At the r2SCAN+D4 level, Au$_{5}$Bi$_{2}$Sb$_{4}$ (gold bismuth antimonide) (space group P$\bar{3}$m1) shows a mass density of 11.68 g/cm³ and a density of states at the Fermi energy of 0.44 per eV per atom.